Computed values

## ordered Ge0.25Si0.75 [No. 115]
PET-MAD-S 1.6 (machine-learned potential) results
bulk modulus: 83 GPa